formula, space group, case, theory, result, measured
HgF2·H2O, #62, (101) face, r2SCAN+rVV10, E_vac − E_CBM (semilocal DFT) 6.35 eV; ionization potential (semilocal DFT) 8.69 eV, -
LiHf2N3, #71, -, r2SCAN, volume per atom 11.3 Å^3/atom, -
Mg31Pd2Zr15O64, P1, -, HSE06, computed Eg (with SOC) 2.47 eV, -
NaAlB4, #191, -, r2SCAN, bulk modulus 132 GPa, -
OsGa2, #70, -, HSE06, formation enthalpy -0.29 eV atom⁻¹, -
K2NaLa2V3O12, #15, -, r2SCAN, shear modulus G 19 GPa; Young's modulus E 50 GPa, -
Cu2ZnSnSe4, I-42m, -, HSE06, computed lowest direct bandgap 0.69 eV; computed Eg (with SOC) 0.62 eV; density ρ 5.55 g/cc; decomposition energy ΔEd (compound minus competing phases) -9 meV atom⁻¹, "density 5.67 g/cm³ (stannite, 298 K); Cu2ZnSnSe4 (I-4): band gap 1.04 eV; Cu2ZnSnSe4 (kesterite, I-4): band gap 1.0 eV (approximate value)"
LaHfO3F, Cc, "(010) surface, against: GaN", "HSE06, as a correction to r2SCAN", ionisation potential at the HSE06 level 7.79 eV; depth of the HSE06 conduction band minimum below the vacuum level 1.50 eV, -
BiMn7O12, C2/m, -, HSE06, volume per atom 10.4 Å^3/atom, -
AlVO4, P3121, -, r2SCAN, self-trapping energy of the electron polaron 0.81 eV; electron polaron level depth (E_CBM − ε_pol) 1.78 eV; small electron polaron binding energy on a metal or metalloid site 0.81 eV, -
La3Ni4Br, #166, -, r2SCAN, shear modulus G 12 GPa; Young's modulus E 33 GPa, -
Ba5Bi2S2, #36, (130) face, r2SCAN+rVV10, surface energy 0.42 J m-2, -
InAl2As3, #9, -, HSE06+D3, computed band gap 2.05 eV, -
TiV2Tc2, #166, -, r2SCAN, formation enthalpy -0.44 eV atom⁻¹, -
HgCd4Te5, #160, -, G0W0 from r2SCAN (with r2SCAN's spin-orbit coupling added), "computed lowest direct G₀W₀ quasiparticle gap including SOC 0.86 eV; computed direct QP gap minus fundamental QP gap (G_0W_0, SOC included) 0.00 eV", -
Cd2I3Br, #36, -, HSE06, computed band gap 3.90 eV, -